Calculated properties

DFT (r2SCAN) gives intermetallic FeNi₂Rh (No. 139) an imaginary part of the interband dielectric function at 3 eV of 15 and an imaginary part of the interband dielectric function at 5 eV of 5.3. DFT (r2SCAN) gives D024 ZrPt₃ (No. 194) a 4d orbital population per Zr atom (occupied states) of 2.9, a band center ε_4d − EF of occupied Zr states of -3.95 eV, a 5d orbital population per Pt atom (occupied states) of 9.0 and a band center ε_5d − EF of occupied Pt states of -3.86 eV.